First-principles data

We ran r²SCAN on the (0 1 0) facet of Y3Rh (Pnma, no. 62) (terminated by Y over YRh) and found that its tensile surface stress averaged over directions is 0.5 N/m.
We ran r²SCAN on the (0 0 1) facet of TmFe2Si2 (I4/mmm, no. 139) (terminated by Tm over Si and, on the other side, terminated by Si over 2 Fe) and found that its mean surface energy is 2.06 J/m² and its mean tensile surface stress averaged over directions is 0.6 N/m.
When C on P's site in K5AuP2 (P63/mmc) (in the growth that favours it most) is calculated with r²SCAN+rVV10 with HSE06 band edges, the formation energy with Fermi level in mid gap is 3.39 eV.
When the Sr_Cs defect in CsBF4 (Pnma, no. 62) is calculated with r²SCAN with HSE06 band edges (remark: further charges may be stable), the unpaired electrons (charge +1) is 0.00 and the unpaired electrons (charge 0) is 1.